{"formula": "amorphous oxide of In and Ga in the atomic ratio 1:1", "case": "O atom (neighbours Ga at 1.84 Å (which has 5 O), In at 2.10 Å (5 O), In at 2.14 Å (6 O)), quenched, defect-free, sample ID 2, 1 eV broadening applied, energy calibrant: measured ZnO peak", "xc": "r2SCAN with half a core hole", "remark": "not checked against measurements; a learned potential made the glass", "cross section at the 1st of 3 maxima in the O K-edge NEXAFS spectrum [Mb]": 1.08, "O K-edge XANES peak height (absolute cross section, 2nd of 3 peaks) [Mb]": 1.07, "O K-edge absorption cross section at the 3rd of 3 peaks [Mb]": 0.74}
{"formula": "amorphous oxide of In and Zn in the atomic ratio 1:3", "case": "O atom (neighbours Zn at 1.85 Å (which has 4 O), Zn at 1.86 Å (4 O), In at 2.02 Å (6 O); 3.45 Å from the defect) at an O vacancy (charge +2; the missing O was bonded to 4 Zn; nearest metals Zn at 2.4 Å, Zn at 2.5 Å, Zn at 2.6 Å, Zn at 2.6 Å and Zn at 3.3 Å), 1 eV broadening, energies calibrated against the measured ZnO peak", "xc": "LAK with a full core hole on r2SCAN geometries", "remark": "not checked against measurements; a learned potential made the glass; includes a lasting rearrangement of the glass", "cross section at the 1st of 4 maxima in the O K-edge NEXAFS spectrum [Mb]": 0.76, "O K-edge XANES peak height (absolute cross section, 2nd of 4 peaks) [Mb]": 0.66, "O K-edge absorption cross section at the 3rd of 4 peaks [Mb]": 0.69, "O K-edge XAS peak cross-section (peak 4 of 4) [Mb]": 0.48}
{"formula": "amorphous In-Ga-Zn oxide (In:Ga:Zn = 4:1:1)", "case": "O atom (neighbours Zn at 1.96 Å (which has 4 O), In at 2.02 Å (5 O), In at 2.12 Å (6 O)), defect-free, quenched sample 2, 1 eV broadening, energy scale calibrated to ZnO's measured peak", "xc": "LAK with a full core hole on r2SCAN geometries", "remark": "not checked against measurements; a learned potential made the glass", "cross section at the 1st of 3 maxima in the O K-edge NEXAFS spectrum [Mb]": 1.08, "O K-edge XANES peak height (absolute cross section, 2nd of 3 peaks) [Mb]": 0.51, "O K-edge absorption cross section at the 3rd of 3 peaks [Mb]": 0.60}
{"formula": "a-InGaZnO4 model prepared by cooling at 3 K/ps", "case": "O atom (neighbours Ga at 1.94 Å (which has 5 O), In at 2.16 Å (5 O), In at 2.16 Å (6 O), Ga at 2.31 Å (5 O)), quenched, defect-free, sample ID 1, 1 eV broadening applied, energy calibrant: measured ZnO peak", "xc": "r2SCAN with half a core hole", "remark": "not checked against measurements; a learned potential made the glass", "cross section at the 1st of 3 maxima in the O K-edge NEXAFS spectrum [Mb]": 0.79, "O K-edge XANES peak height (absolute cross section, 2nd of 3 peaks) [Mb]": 1.33, "O K-edge absorption cross section at the 3rd of 3 peaks [Mb]": 0.42}
{"formula": "amorphous 3:1:1 indium-gallium-zinc oxide", "case": "O atom (neighbours Ga at 1.87 Å (which has 4 O), In at 2.20 Å (5 O), In at 2.26 Å (3 O), In at 2.43 Å (6 O); 3.08 Å from the defect) at an O vacancy (charge 0; the missing O was bonded to 2 In and 1 Zn; nearest metals In at 1.3 Å, In at 2.2 Å, Zn at 2.8 Å, Ga at 3.2 Å and In at 3.5 Å), 1 eV broadening, energies calibrated against the measured ZnO peak", "xc": "LAK with a full core hole on r2SCAN geometries", "remark": "not checked against measurements; a learned potential made the glass; includes a lasting rearrangement of the glass", "cross section at the 1st of 2 maxima in the O K-edge NEXAFS spectrum [Mb]": 1.08, "O K-edge XANES peak height (absolute cross section, 2nd of 2 peaks) [Mb]": 0.46}
{"formula": "amorphous Ga2O3", "case": "O atom (neighbours Ga at 1.85 Å (which has 4 O), Ga at 1.95 Å (6 O), Ga at 2.00 Å (6 O)), defect-free, quenched sample 2, 1 eV broadening, energy scale calibrated to ZnO's measured peak", "xc": "LAK with a full core hole on r2SCAN geometries", "remark": "not checked against measurements; a learned potential made the glass", "cross section at the 1st of 3 maxima in the O K-edge NEXAFS spectrum [Mb]": 1.41, "O K-edge XANES peak height (absolute cross section, 2nd of 3 peaks) [Mb]": 0.83, "O K-edge absorption cross section at the 3rd of 3 peaks [Mb]": 0.81}
{"formula": "amorphous In-Ga-Zn oxide (In:Ga:Zn = 3:1:2)", "case": "O atom (neighbours Ga at 1.85 Å (which has 4 O), Zn at 2.04 Å (4 O), In at 2.19 Å (6 O)), defect-free, quenched sample 1, 1 eV broadening, energy scale calibrated to ZnO's measured peak", "xc": "LAK with a full core hole on r2SCAN geometries", "remark": "not checked against measurements; a learned potential made the glass", "σ_abs at the only O K-edge peak [Mb]": 1.05}
{"formula": "amorphous In-Ga-Zn oxide (In:Ga:Zn = 1:1:2)", "case": "O atom (neighbours In at 2.12 Å (which has 6 O), Zn at 2.14 Å (5 O), In at 2.16 Å (5 O), Zn at 2.17 Å (5 O)), defect-free, quenched sample 2, 1 eV broadening, energy scale calibrated to ZnO's measured peak", "xc": "r2SCAN with a full core hole", "remark": "not checked against measurements; a learned potential made the glass", "cross section at the 1st of 3 maxima in the O K-edge NEXAFS spectrum [Mb]": 0.82, "O K-edge XANES peak height (absolute cross section, 2nd of 3 peaks) [Mb]": 0.81, "O K-edge absorption cross section at the 3rd of 3 peaks [Mb]": 0.35}
{"formula": "amorphous In-Ga-Zn oxide (In:Ga:Zn = 1:3:2)", "case": "O atom (of a hydroxyl; neighbours Ga at 1.85 Å (which has 4 O), Zn at 2.12 Å (5 O); H at 0.968 Å; 0.97 Å from the defect) at interstitial H (charge +1; as a hydroxyl; nearest metals Ga at 2.4 Å, Zn at 2.5 Å, Zn at 2.8 Å, Zn at 2.9 Å and Zn at 2.9 Å), 1 eV broadening, energy scale calibrated to ZnO's measured peak", "xc": "r2SCAN with a full core hole", "remark": "not checked against measurements; a learned potential made the glass", "cross section at the 1st of 2 maxima in the O K-edge NEXAFS spectrum [Mb]": 1.54, "O K-edge XANES peak height (absolute cross section, 2nd of 2 peaks) [Mb]": 0.61}
{"formula": "amorphous 1:3:6 indium-gallium-zinc oxide", "case": "O atom (neighbours Zn at 1.97 Å (which has 4 O), Zn at 2.08 Å (4 O), In at 2.11 Å (5 O)), quenched, defect-free, sample ID 3, 1 eV broadening applied, energy calibrant: measured ZnO peak", "xc": "LAK with a full core hole on r2SCAN geometries", "remark": "not checked against measurements; a learned potential made the glass", "cross section at the 1st of 4 maxima in the O K-edge NEXAFS spectrum [Mb]": 1.06, "O K-edge XANES peak height (absolute cross section, 2nd of 4 peaks) [Mb]": 0.58, "O K-edge absorption cross section at the 3rd of 4 peaks [Mb]": 0.52, "O K-edge XAS peak cross-section (peak 4 of 4) [Mb]": 0.53}
{"formula": "amorphous In-Ga oxide (In:Ga = 3:1)", "case": "O atom (neighbours Ga at 1.81 Å (which has 4 O), Ga at 1.99 Å (5 O), In at 2.10 Å (6 O)), defect-free, quenched sample 2, 1 eV broadening, energy scale calibrated to ZnO's measured peak", "xc": "LAK with a full core hole on r2SCAN geometries", "remark": "not checked against measurements; a learned potential made the glass", "cross section at the 1st of 3 maxima in the O K-edge NEXAFS spectrum [Mb]": 0.90, "O K-edge XANES peak height (absolute cross section, 2nd of 3 peaks) [Mb]": 0.72, "O K-edge absorption cross section at the 3rd of 3 peaks [Mb]": 0.75}
{"formula": "amorphous 5:1:6 indium-gallium-zinc oxide", "case": "O atom (neighbours Zn at 1.95 Å (which has 4 O), Zn at 1.98 Å (4 O), Zn at 1.99 Å (3 O), Zn at 2.00 Å (4 O); 2.34 Å from the defect) at an O vacancy (charge 0; the missing O was bonded to 1 In and 3 Zn; nearest metals In at 1.5 Å, Zn at 1.8 Å, Zn at 1.9 Å, Zn at 2.6 Å and Zn at 3.0 Å), 1 eV broadening, energies calibrated against the measured ZnO peak", "xc": "r2SCAN with a full core hole", "remark": "not checked against measurements; a learned potential made the glass", "cross section at the 1st of 2 maxima in the O K-edge NEXAFS spectrum [Mb]": 1.20, "O K-edge XANES peak height (absolute cross section, 2nd of 2 peaks) [Mb]": 0.43}
{"formula": "amorphous 1:2:1 indium-gallium-zinc oxide", "case": "O atom (neighbours Ga at 1.86 Å (which has 4 O), Ga at 1.91 Å (4 O), In at 2.14 Å (5 O)), quenched, defect-free, sample ID 4, 1 eV broadening applied, energy calibrant: measured ZnO peak", "xc": "LAK with a full core hole on r2SCAN geometries", "remark": "not checked against measurements; a learned potential made the glass", "cross section at the 1st of 4 maxima in the O K-edge NEXAFS spectrum [Mb]": 1.10, "O K-edge XANES peak height (absolute cross section, 2nd of 4 peaks) [Mb]": 0.90, "O K-edge absorption cross section at the 3rd of 4 peaks [Mb]": 0.80, "O K-edge XAS peak cross-section (peak 4 of 4) [Mb]": 0.41}
{"formula": "amorphous In-Ga-Zn oxide (In:Ga:Zn = 2:1:2)", "case": "O atom (neighbours Ga at 1.78 Å (which has 4 O), Ga at 1.91 Å (5 O), In at 2.15 Å (6 O)), defect-free, quenched sample 4, 1 eV broadening, energy scale calibrated to ZnO's measured peak", "xc": "LAK with a full core hole on r2SCAN geometries", "remark": "not checked against measurements; a learned potential made the glass", "cross section at the 1st of 3 maxima in the O K-edge NEXAFS spectrum [Mb]": 0.97, "O K-edge XANES peak height (absolute cross section, 2nd of 3 peaks) [Mb]": 0.87, "O K-edge absorption cross section at the 3rd of 3 peaks [Mb]": 0.67}
{"formula": "amorphous 5:1:3 indium-gallium-zinc oxide", "case": "O atom (neighbours In at 1.99 Å (which has 5 O), In at 2.04 Å (6 O), In at 2.11 Å (6 O)), quenched, defect-free, sample ID 4, 1 eV broadening applied, energy calibrant: measured ZnO peak", "xc": "LAK with a full core hole on r2SCAN geometries", "remark": "not checked against measurements; a learned potential made the glass", "cross section at the 1st of 4 maxima in the O K-edge NEXAFS spectrum [Mb]": 0.72, "O K-edge XANES peak height (absolute cross section, 2nd of 4 peaks) [Mb]": 0.86, "O K-edge absorption cross section at the 3rd of 4 peaks [Mb]": 0.38, "O K-edge XAS peak cross-section (peak 4 of 4) [Mb]": 0.40}
{"formula": "amorphous 2:2:1 indium-gallium-zinc oxide", "case": "O atom (neighbours Ga at 1.88 Å (which has 4 O), In at 2.09 Å (5 O), In at 2.18 Å (6 O)), quenched, defect-free, sample ID 1, 1 eV broadening applied, energy calibrant: measured ZnO peak", "xc": "r2SCAN with half a core hole", "remark": "not checked against measurements; a learned potential made the glass", "cross section at the 1st of 2 maxima in the O K-edge NEXAFS spectrum [Mb]": 1.01, "O K-edge XANES peak height (absolute cross section, 2nd of 2 peaks) [Mb]": 1.15}
{"formula": "amorphous oxide of In and Zn in the atomic ratio 1:1", "case": "O atom (neighbours Zn at 2.04 Å (which has 5 O), In at 2.06 Å (5 O), In at 2.09 Å (5 O), Zn at 2.10 Å (5 O)), quenched, defect-free, sample ID 4, 1 eV broadening applied, energy calibrant: measured ZnO peak", "xc": "LAK with a full core hole on r2SCAN geometries", "remark": "not checked against measurements; a learned potential made the glass", "cross section at the 1st of 3 maxima in the O K-edge NEXAFS spectrum [Mb]": 1.07, "O K-edge XANES peak height (absolute cross section, 2nd of 3 peaks) [Mb]": 0.44, "O K-edge absorption cross section at the 3rd of 3 peaks [Mb]": 0.62}
{"formula": "a-In2O3", "case": "O atom (neighbours In at 2.12 Å (which has 5 O), In at 2.13 Å (5 O), In at 2.19 Å (6 O), In at 2.26 Å (6 O)), quenched, defect-free, sample ID 4, 1 eV broadening applied, energy calibrant: measured ZnO peak", "xc": "r2SCAN with a full core hole", "remark": "not checked against measurements; a learned potential made the glass", "cross section at the 1st of 3 maxima in the O K-edge NEXAFS spectrum [Mb]": 1.09, "O K-edge XANES peak height (absolute cross section, 2nd of 3 peaks) [Mb]": 0.87, "O K-edge absorption cross section at the 3rd of 3 peaks [Mb]": 0.33}
{"formula": "amorphous 2:1:1 indium-gallium-zinc oxide", "case": "O atom (neighbours Ga at 1.87 Å (which has 5 O), In at 2.21 Å (6 O), In at 2.24 Å (6 O), Zn at 2.26 Å (4 O)), quenched, defect-free, sample ID 3, 1 eV broadening applied, energy calibrant: measured ZnO peak", "xc": "LAK with a full core hole on r2SCAN geometries", "remark": "not checked against measurements; a learned potential made the glass", "cross section at the 1st of 3 maxima in the O K-edge NEXAFS spectrum [Mb]": 1.32, "O K-edge XANES peak height (absolute cross section, 2nd of 3 peaks) [Mb]": 0.60, "O K-edge absorption cross section at the 3rd of 3 peaks [Mb]": 0.46}